Relaxed structures from a DFT study of Al on Zn's site in ZnO (P63mc)

They can include metastable forms, forms that only their symmetry keeps from distorting, and reference structures, such as a clean host or a free molecule. Many lattices were held, and may come from another functional. Learned potentials proposed many of the starting structures, and made any amorphous part.

A supercell with the defect (1 Al, 36 O and 35 Zn atoms, charge +1), relaxed in r2SCAN:
72
Lattice="1.6177 -8.4059 -5.2115 -1.6177 8.4059 -5.2115 9.7063 0 -5.2115" pbc="T T T"
O 8.08 -0.934 -13.66
Zn 9.701 -1.866 -13.041
Zn 8.079 0.933 -13.036
O 8.083 -4.667 -11.066
O 6.451 -1.89 -11.052
O 9.718 -1.842 -11.059
O 4.848 0.941 -11.068
O 8.106 0.93 -11.053
O 8.099 6.543 -11.056
O 6.469 3.741 -11.046
Zn 6.478 -3.743 -10.422
Zn 9.706 -3.724 -10.437
Zn 1.63 -0.938 -10.424
Zn 4.853 -0.924 -10.413
Zn 8.077 -0.945 -10.429
Zn 3.237 1.87 -10.408
Zn 6.477 1.87 -10.426
Zn 4.848 4.679 -10.426
Zn 8.097 4.672 -10.434
O 8.078 -6.53 -8.453
O 3.239 -3.749 -8.454
O 6.464 -3.744 -8.452
O 9.706 -3.731 -8.458
O 8.088 -0.937 -8.452
O 8.093 4.672 -8.454
O 1.622 -0.925 -8.438
O 4.853 -0.922 -8.429
O 0.006 1.856 -8.439
O 3.235 1.867 -8.432
O 6.464 1.863 -8.438
O 1.628 4.666 -8.436
O 4.837 4.67 -8.438
Zn 6.475 -7.468 -7.821
Zn 1.612 -4.671 -7.812
Zn 4.853 -4.667 -7.821
Zn 8.095 -4.66 -7.812
Zn 3.236 -1.879 -7.825
Zn 6.475 -1.871 -7.822
Zn 9.71 -1.864 -7.823
Zn 1.617 0.933 -7.825
Zn 4.855 0.937 -7.821
Zn 8.092 0.929 -7.825
Zn -0.008 3.735 -7.836
Zn 3.235 3.733 -7.823
Zn 6.474 3.743 -7.837
Zn 1.619 6.536 -7.814
Zn 4.845 6.545 -7.823
O 3.249 -7.47 -5.857
O 4.855 -4.682 -5.858
O 0.01 3.724 -5.855
O 1.619 -4.674 -5.835
O 3.237 -1.866 -5.845
O 6.456 -1.848 -5.84
O 8.065 0.936 -5.842
O 1.767 1.017 -5.784
O 4.707 1.022 -5.781
O 3.236 3.562 -5.783
O 1.636 6.513 -5.833
Zn 1.613 -6.546 -5.215
Zn 3.238 -3.74 -5.212
Zn 1.626 -0.94 -5.211
Zn 4.844 -0.935 -5.211
Zn 8.095 -0.938 -5.215
Zn -0.003 1.871 -5.213
Al 3.235 1.866 -5.211
Zn 6.473 1.885 -5.212
Zn 1.608 4.657 -5.212
O 3.234 1.869 -3.417
O 1.628 -0.925 -3.242
O 4.843 -0.918 -3.241
O 0.009 1.866 -3.242
Zn 1.614 0.932 -2.61

A supercell with the defect (1 Al, 36 O and 35 Zn atoms, charge +1), relaxed in HSE06:
72
Lattice="1.6177 -8.4059 -5.2115 -1.6177 8.4059 -5.2115 9.7063 0 -5.2115" pbc="T T T"
O 8.08 -0.935 -13.658
Zn 9.701 -1.866 -13.041
Zn 8.084 0.932 -13.037
O 8.083 -4.665 -11.064
O 6.452 -1.89 -11.051
O 9.719 -1.841 -11.057
O 4.848 0.939 -11.07
O 8.108 0.932 -11.052
O 8.095 6.544 -11.053
O 6.468 3.74 -11.046
Zn 6.48 -3.743 -10.421
Zn 9.708 -3.722 -10.436
Zn 1.627 -0.937 -10.426
Zn 4.852 -0.927 -10.416
Zn 8.077 -0.943 -10.429
Zn 3.238 1.869 -10.413
Zn 6.476 1.87 -10.428
Zn 4.848 4.679 -10.427
Zn 8.093 4.674 -10.433
O 8.081 -6.532 -8.452
O 3.239 -3.749 -8.452
O 6.466 -3.744 -8.451
O 9.707 -3.731 -8.456
O 8.087 -0.937 -8.451
O 8.093 4.671 -8.451
O 1.621 -0.924 -8.437
O 4.851 -0.923 -8.43
O 0.009 1.856 -8.439
O 3.237 1.867 -8.435
O 6.463 1.862 -8.438
O 1.631 4.665 -8.435
O 4.837 4.668 -8.437
Zn 6.479 -7.47 -7.826
Zn 1.612 -4.67 -7.812
Zn 4.854 -4.664 -7.825
Zn 8.096 -4.662 -7.814
Zn 3.235 -1.878 -7.826
Zn 6.474 -1.87 -7.822
Zn 9.708 -1.865 -7.822
Zn 1.622 0.934 -7.827
Zn 4.853 0.937 -7.825
Zn 8.092 0.929 -7.826
Zn -0.005 3.735 -7.836
Zn 3.236 3.729 -7.825
Zn 6.473 3.742 -7.836
Zn 1.618 6.534 -7.814
Zn 4.846 6.543 -7.825
O 3.25 -7.47 -5.859
O 4.854 -4.682 -5.86
O 0.008 3.727 -5.853
O 1.618 -4.673 -5.834
O 3.235 -1.866 -5.844
O 6.452 -1.847 -5.839
O 8.065 0.938 -5.841
O 1.768 1.019 -5.782
O 4.706 1.023 -5.781
O 3.236 3.561 -5.781
O 1.633 6.512 -5.832
Zn 1.615 -6.546 -5.217
Zn 3.238 -3.741 -5.213
Zn 1.628 -0.94 -5.21
Zn 4.84 -0.936 -5.21
Zn 8.091 -0.936 -5.215
Zn -0.002 1.877 -5.212
Al 3.236 1.866 -5.21
Zn 6.473 1.888 -5.212
Zn 1.606 4.656 -5.211
O 3.236 1.869 -3.418
O 1.628 -0.926 -3.24
O 4.842 -0.921 -3.24
O 0.009 1.866 -3.241
Zn 1.613 0.93 -2.614

A supercell with the defect (1 Al, 36 O and 35 Zn atoms, charge +1), relaxed in PBEsol:
72
Lattice="1.6177 -8.4059 -5.2115 -1.6177 8.4059 -5.2115 9.7063 0 -5.2115" pbc="T T T"
O 8.081 -0.935 -13.661
Zn 9.701 -1.868 -13.04
Zn 8.081 0.932 -13.035
O 8.084 -4.666 -11.065
O 6.454 -1.888 -11.053
O 9.718 -1.843 -11.058
O 4.848 0.94 -11.068
O 8.106 0.931 -11.053
O 8.097 6.543 -11.055
O 6.469 3.74 -11.048
Zn 6.481 -3.74 -10.421
Zn 9.707 -3.723 -10.435
Zn 1.628 -0.937 -10.424
Zn 4.853 -0.926 -10.414
Zn 8.078 -0.943 -10.428
Zn 3.237 1.869 -10.408
Zn 6.476 1.87 -10.426
Zn 4.849 4.679 -10.425
Zn 8.095 4.673 -10.432
O 8.079 -6.532 -8.453
O 3.238 -3.748 -8.453
O 6.464 -3.744 -8.452
O 9.705 -3.731 -8.457
O 8.088 -0.937 -8.452
O 8.092 4.671 -8.454
O 1.621 -0.927 -8.439
O 4.853 -0.924 -8.432
O 0.005 1.857 -8.441
O 3.235 1.867 -8.431
O 6.465 1.863 -8.44
O 1.627 4.666 -8.438
O 4.839 4.67 -8.44
Zn 6.477 -7.47 -7.821
Zn 1.612 -4.671 -7.811
Zn 4.853 -4.665 -7.82
Zn 8.095 -4.662 -7.813
Zn 3.236 -1.878 -7.825
Zn 6.475 -1.872 -7.821
Zn 9.709 -1.866 -7.821
Zn 1.617 0.932 -7.827
Zn 4.856 0.936 -7.824
Zn 8.093 0.929 -7.825
Zn -0.007 3.735 -7.835
Zn 3.235 3.734 -7.825
Zn 6.474 3.742 -7.835
Zn 1.618 6.536 -7.813
Zn 4.846 6.544 -7.824
O 3.248 -7.47 -5.856
O 4.855 -4.681 -5.858
O 0.009 3.727 -5.855
O 1.619 -4.673 -5.836
O 3.237 -1.866 -5.846
O 6.456 -1.849 -5.841
O 8.066 0.937 -5.843
O 1.757 1.012 -5.789
O 4.717 1.017 -5.786
O 3.237 3.575 -5.787
O 1.634 6.515 -5.834
Zn 1.614 -6.545 -5.216
Zn 3.238 -3.74 -5.212
Zn 1.626 -0.941 -5.21
Zn 4.844 -0.937 -5.21
Zn 8.093 -0.936 -5.214
Zn -0.004 1.875 -5.212
Al 3.235 1.867 -5.213
Zn 6.476 1.887 -5.211
Zn 1.606 4.66 -5.21
O 3.235 1.868 -3.407
O 1.627 -0.926 -3.241
O 4.843 -0.921 -3.241
O 0.009 1.866 -3.242
Zn 1.613 0.93 -2.608

A supercell with the defect (1 Al, 36 O and 35 Zn atoms, charge +1), relaxed in RPBE:
72
Lattice="1.6177 -8.4059 -5.2115 -1.6177 8.4059 -5.2115 9.7063 0 -5.2115" pbc="T T T"
O 8.08 -0.935 -13.661
Zn 9.7 -1.868 -13.043
Zn 8.076 0.933 -13.038
O 8.082 -4.665 -11.069
O 6.447 -1.89 -11.054
O 9.717 -1.839 -11.061
O 4.846 0.944 -11.066
O 8.106 0.929 -11.054
O 8.101 6.544 -11.056
O 6.468 3.742 -11.046
Zn 6.474 -3.744 -10.424
Zn 9.705 -3.721 -10.44
Zn 1.632 -0.937 -10.423
Zn 4.853 -0.921 -10.41
Zn 8.072 -0.946 -10.431
Zn 3.237 1.871 -10.398
Zn 6.478 1.87 -10.426
Zn 4.848 4.681 -10.425
Zn 8.1 4.671 -10.437
O 8.076 -6.53 -8.454
O 3.239 -3.753 -8.454
O 6.462 -3.748 -8.453
O 9.705 -3.73 -8.46
O 8.088 -0.939 -8.454
O 8.095 4.671 -8.456
O 1.623 -0.927 -8.437
O 4.853 -0.924 -8.426
O 0.005 1.854 -8.44
O 3.236 1.866 -8.422
O 6.466 1.862 -8.438
O 1.628 4.667 -8.435
O 4.836 4.671 -8.438
Zn 6.471 -7.464 -7.82
Zn 1.612 -4.673 -7.81
Zn 4.852 -4.674 -7.819
Zn 8.095 -4.66 -7.813
Zn 3.236 -1.884 -7.826
Zn 6.476 -1.876 -7.823
Zn 9.711 -1.863 -7.824
Zn 1.615 0.93 -7.819
Zn 4.859 0.936 -7.816
Zn 8.096 0.928 -7.828
Zn -0.008 3.735 -7.841
Zn 3.235 3.735 -7.817
Zn 6.474 3.744 -7.84
Zn 1.619 6.538 -7.813
Zn 4.842 6.547 -7.826
O 3.251 -7.469 -5.854
O 4.854 -4.683 -5.856
O 0.011 3.723 -5.859
O 1.619 -4.674 -5.832
O 3.236 -1.865 -5.846
O 6.455 -1.846 -5.841
O 8.064 0.936 -5.844
O 1.767 1.017 -5.783
O 4.709 1.023 -5.781
O 3.236 3.563 -5.783
O 1.638 6.513 -5.832
Zn 1.614 -6.549 -5.216
Zn 3.238 -3.738 -5.21
Zn 1.625 -0.936 -5.213
Zn 4.844 -0.93 -5.214
Zn 8.096 -0.938 -5.217
Zn 0 1.869 -5.215
Al 3.235 1.866 -5.212
Zn 6.472 1.886 -5.215
Zn 1.611 4.655 -5.214
O 3.234 1.868 -3.418
O 1.628 -0.923 -3.242
O 4.841 -0.915 -3.242
O 0.012 1.865 -3.243
Zn 1.619 0.934 -2.607
